First-principles data

PBEsol gives tetragonal TeMoO6 (P4/mbm) (under 5 GPa pressure) (remark: doubtful) a harmonic average of the effective mass of holes over crystal directions of 1.704 mₑ. PBEsol predicts that orthorhombic Sr2HfTiO6 (Amm2) (uniaxial strain ∥ [100]: -2.4%) has a harmonic average of the effective mass of holes over crystal directions of 1.289 mₑ, an E_strain of 6.687 meV/atom and a uniaxial stress (tension positive) of -6.681 GPa. PBEsol gives hexagonal Zr3Si3N8 (P-6) (remark: doubtful) a harmonic average of the effective mass of holes over crystal directions of 3.415 mₑ. optB88-vdW gives tetragonal BaO (P4/nmm) a harmonic average of the effective mass of holes over crystal directions of 1.691 mₑ. PBE+D3(BJ) gives monoclinic Nb2O5 (P21/m) (uniaxial strain ∥ [100]: +2.4%) (remark: doubtful) a harmonic average of the effective mass of holes over crystal directions of 2.299 mₑ. LDA+U predicts that rhombohedral ZnCl2 (R-3m) (remark: doubtful) has a harmonic average of the effective mass of holes over crystal directions of 1.512 mₑ. PBE predicts that tetragonal ZnAl2Se4 (I-42m) (remark: doubtful) has a harmonic average of the effective mass of holes over crystal directions of 0.415 mₑ. r2SCAN gives rhombohedral ordered AlP0.5As0.5 (R3m) a harmonic average of the effective mass of holes over crystal directions of 0.333 mₑ. optB88-vdW gives LaLuAl2O6 (R3) (remark: doubtful) a harmonic average of the effective mass of holes over crystal directions of 1.718 mₑ. r2SCAN gives monoclinic Ga3AlP3As (Cm) (+1% isotropic strain within the (001) plane) a harmonic average of the effective mass of holes over crystal directions of 0.228 mₑ. PBEsol gives MgCd2HgTe4 (Pm) (-1.5% uniaxial strain along [010]) a harmonic average of the effective mass of holes over crystal directions of 0.149 mₑ, an E_strain of 1.000 meV/atom and a uniaxial stress (tension positive) of -0.594 GPa. revPBE gives cubic CdF2 a harmonic average of the effective mass of holes over crystal directions of 2.769 mₑ. LDA predicts that trigonal Sc2InN3 (P-3m1) has a harmonic average of the effective mass of holes over crystal directions of 0.392 mₑ. PBEsol gives Ca2AlTaO6 (I4/m) (remark: doubtful) a harmonic average of the effective mass of holes over crystal directions of 1.732 mₑ. PBEsol predicts that In2Ga2AlP5 (R3m) (-1.2% biaxial strain in the (0001) plane) has a harmonic average of the effective mass of holes over crystal directions of 0.249 mₑ, an E_strain of 3.421 meV/atom and an average in-plane stress (tensile positive) of -2.019 GPa. r2SCAN+rVV10 gives BeLa2Sb2Te (P-6m2) a harmonic average of the effective mass of holes over crystal directions of 0.457 mₑ.